First-principles data

We ran r2SCAN on SnZr6Te (Pm-3) and found that its real part of the relative permittivity at 633 nm is -4.0 and its imaginary part of the relative permittivity at 633 nm is 22.
We ran r2SCAN on ScCa3Se4 (P4/mmm) and found that its real part of the relative permittivity at 633 nm is 3.1 and its imaginary part of the relative permittivity at 633 nm is 0.56.
When HfFe2Sb (Fm-3m) is calculated with r2SCAN, the real part of the relative permittivity at 633 nm is 11 and the imaginary part of the relative permittivity at 633 nm is 14.
We ran r2SCAN on Au6RhMg2 (C2/m) and found that its real part of the relative permittivity at 633 nm is -8.5 and its imaginary part of the relative permittivity at 633 nm is 21.
We ran r2SCAN on InCuZr4N2 (P-6m2) and found that its real part of the relative permittivity at 633 nm is 0.06 and its imaginary part of the relative permittivity at 633 nm is 17.
When HfMnCu4 (F-43m) is calculated with r2SCAN, the real part of the relative permittivity at 633 nm is -5.0 and the imaginary part of the relative permittivity at 633 nm is 24.
We ran r2SCAN on Cr2C (P-31m) and found that its real part of the relative permittivity at 633 nm is 5.7 and its imaginary part of the relative permittivity at 633 nm is 30.
When Pd5Ni2Mo (Pbam) is calculated with r2SCAN, the real part of the relative permittivity at 633 nm is -20 and the imaginary part of the relative permittivity at 633 nm is 36.